Simulation summary

r2SCAN+rVV10 gives Ce2AsI2 (space group P-3m1) a heat of formation of -1.68 eV/atom.